DFT results

Calculations on In6NP5 (No. 25) with PET-OMat-S (machine-learned potential) yield a cell volume per atom of 24.4 Å^3/atom.